Computed values

HSE06-D3//r2SCAN+rVV10 predicts that CH4 adsorbed on the clean GaAs(110) surface (molecular adsorption, coverage 0.74 nm⁻²) (remark: the same calculation in r2SCAN+rVV10 missed its lab check) has a ΔE_ads (negative means binding) of -0.23 eV.

rev-vdW-DF2//r2SCAN+rVV10 predicts that SiMe3(NHSiMe3) adsorbed on bare α-quartz SiO2(0001), closed by siloxane bridges (coverage 0.70 per nm², intact) (remark: not checked against measurements) has a ΔE_ads (negative means binding) of -0.46 eV.